Calculated properties

r2SCAN on r2SCAN+rVV10 geometries predicts that a surface O atom (bonded to O and 2 Hf; level with the adsorbate-free surface's top heavy atom; one of 2 alike) beside reacted F2 (split into 2 × F (on Hf)) on bare (001) surface of monoclinic HfO2 (θ = 0.95 nm⁻²) (remark: the surface is metastable, as it has a lower form; other products may be lower; less sure, as electrons probably drifted into a level that the hole pulls down) has a final-state Bader charge of O, including the core-hole charge of -0.39 e.

DFT-r2SCAN predicts that the point defect Ir_i in alpha-Al2O3 (q = +1) has a mean Bader charge per atom for 2 O atoms lying 3.6 Å from the defect center of -1.67 e and a Bader charge on a single O atom at 3.8 Å from the defect centre of -1.67 e.